Calculations on substitutional Ge on the Ru site at a prismatic ⟨a⟩ edge dislocation in Ru in P6₃/mmc (Burgers vector b = 1/3⟨11-20⟩, dislocation line ∥ [0001], glide plane (1-100), defect spacing along the line 8.5 Å) with RPBE on PBEsol geometries (remark: the same calculation in r2SCAN missed its lab check in other metals) yield a defect–dislocation binding energy, positive for attraction of 1.23 eV. Calculations on splitting of chemisorbed CH₃CHCH₃ into adsorbed CH₃CCH₃ and a hydrogen adatom on Si-terminated C54-type TiSi₂(111) with harmonic transition-state theory on optB88-vdW//rev-vdW-DF2 (remark: the same calculation in rev-vdW-DF2 missed its lab check on barriers) yield a 200 °C forward rate constant, log10(k/s⁻¹) of 4.0, a 300 °C forward rate constant, log10(k/s⁻¹) of 5.5, a 400 °C forward rate constant, log10(k/s⁻¹) of 6.6 and a log10 of the backward rate constant in site⁻¹ s⁻¹ at 300 °C and unit coverages of 10.0. With r2SCAN meta-GGA, we obtain for an O atom (bonded to 1 Ga and 3 Zn; 3.89 Å from the defect) at interstitial H (charge +1; as a hydroxyl; nearest metals Zn at 2.6 Å, In at 2.6 Å, In at 2.8 Å, Zn at 2.8 Å and Ga at 3.0 Å) in amorphous oxide with a metal composition of In:Ga:Zn = 1:1:2 (remark: not checked against measurements; a learned potential made the glass; without the cell's charged background, about 0.2 eV higher per unit of positive charge; with the core hole its sign may differ) an initial-state O 1s core-level binding energy shift relative to the O average in the defect-free film of -0.06 eV and an initial-state O 1s core-level shift (CLS) from the same atom's binding energy in the pristine structure of 0.02 eV. With HSE06 hybrid DFT, we obtain for the Y interstitial (Yᵢ) in diamond cubic Si in Fd-3m (lowest-energy configuration for each charge state) a change in defect formation energy at -1.5% volumetric strain under hydrostatic deformation, charge state +3, Fermi level at the VBM of 259 meV, a change in defect formation energy at +1.5% volumetric strain under hydrostatic deformation, charge state +3, Fermi level at the VBM of -249 meV, a change in defect formation energy at -2% biaxial strain in the (001) plane, most favorable orientation, charge state +3, Fermi level at the VBM of 720 meV, a change in defect formation energy at +2% biaxial strain in the (001) plane, most favorable orientation, charge state +3, Fermi level at the VBM of 88 meV, a change in defect formation energy at -1% strain under uniaxial stress along [110] for charge state +3, most favorable orientation, Fermi level at the VBM of 320 meV and a change in defect formation energy at +1% strain under uniaxial stress along [110] for charge state +3, most favorable orientation, Fermi level at the VBM of 18 meV. Calculations on the gas-phase dissociation SiBr(OMe)2 → Si(OMe)2 + Br with PBE0-D3(BJ)//ωB97X-D3(BJ) (remark: not checked against measurements) yield a bond dissociation energy D_0 of 2.24 eV. With transition-state theory on optB88-vdW//r2SCAN+rVV10, we obtain for the reaction Ru(EtCp)2 → C14H17Ru* + H* (by C-H scission, and then H2O leaves to the gas; Ru(EtCp)2 = bis(ethylcyclopentadienyl)ruthenium) at a full inhibitor layer of (dimethylamino)trimethylsilane (bound by SiMe3(NMe2) + H* → SiC3H9* + C2H7N; 2.8 per nm²) on Cu2O(100) with 5.6 bridging OH per nm² (a model of copper's native oxide) (1.43 nm² cell, gas at 10 Pa) (remark: not checked against measurements; a higher saddle may lie on the way; a surface atom is drawn up, over an unknown barrier; an unconfirmed saddle; with estimated vibrations) a log10 of the site-normalised net rate (s⁻¹) at 150 °C, parallel reactions not considered of -31.1, a log10 of the site-normalised net rate (s⁻¹) at 250 °C, parallel reactions not considered of -24.7 and a log10 of the site-normalised net rate (s⁻¹) at 350 °C, parallel reactions not considered of -20.3. With HSE06 hybrid DFT, we obtain for Al substituting for Si (AlSi) in 4H-SiC (4H polytype, charge 0, spin 1/2, on the hexagonal site of Si, about C1 symmetry, nucleus: Si with 4 C at 1.86 to 1.90 Å, 4.83 Å from the atom with the most spin) (remark: the cell is far too small for this state; sensitive to the k-mesh) a spin-up minus spin-down electron count in the atom's Voronoi cell of 0.005 electrons, a s-orbital spin population in the atom's PAW sphere of -0.001 electrons, a spin-up minus spin-down p occupation in the atom's PAW sphere of 0.003 electrons and a d-orbital spin population in the atom's PAW sphere of 0.005 electrons. With r2SCAN+rVV10, we obtain for H at the CSL interface of Cu(111) with two graphene layers (interfacial area of 0.66 nm² per solute, 12:13 surface-cell matching, rotated 16.1°, strains of -1.5% and -1.5% applied to the graphene) (remark: not checked against measurements; an idealized interface, with no sites tried inside the graphene) an E_FS^seg, bulk Cu interstitial site to Cu fracture surface (negative if bound) of -0.77 eV. With HSE06 hybrid DFT, we obtain for a Si atom (bonded to 1 O at 1.61 Å, 1 F at 1.62 Å and 2 Si at 2.30 to 2.31 Å; bonded to the added F; 2.6 Å into the Si from the interface) at a regular Si-Si bond with added 2 F (charge 0; 0.6 Å into the Si from the interface) in a stack of SiO₂ on (001) silicon (model 3) (remark: one small model of the interface; atoms move off their sites) a silicon partial atomic charge (IAO scheme, ground state) of 1.10 e. With r2SCAN meta-GGA, we obtain for ZrO₂:Ba (Pca2₁, 9.38% cation-site substitution, 4.69% of O sites vacant for charge balance) (σ = 0, single SQS configuration, Zr₂₉Ba₃O₆₁) (remark: the polar phase is strongly distorted) an average low-frequency dielectric constant at constant strain of 29.1, a static dielectric constant along the long a axis at fixed strain of 26.1, a static dielectric tensor component ε_22 at constant strain of 28.7 and a low-frequency dielectric constant along [001], the polar axis, at constant strain of 32.5. Calculations on the second transition state in the aqueous oxidation of the Si-Si bond of SiH2(OH)-SiH2OH (a cluster model of silicon) by peracetic acid (3 further explicit waters, etchant at 1 mol/L, multistep oxidation; at this point: Si-O forms, Si-Si breaks and O-O breaks) with B3LYP-D4/C-PCM yield a distance between the central Si and the leaving Si of 2.419 Å and a magnitude of the imaginary wavenumber of 420 1/cm. With PBEsol ΔSCF on r2SCAN+rVV10 geometries, we obtain for a C atom (in C6H18N3Sn; bonded to 3 H and N; one of 6 alike) of the adsorbed product of the step O-H* + Sn(NMe2)4 → O-Sn(NMe2)3* + HNMe2 on OH-terminated α-cristobalite SiO₂(101) bearing 4.9 single Si–OH groups per square nanometer (adsorbate coverage of 0.61 per nm²) (remark: not checked against measurements; the product may have lower forms) a XPS chemical shift of C 1s relative to carbon bonded to 3 H and N in gaseous tetrakis(dimethylamino)tin of 0.39 eV.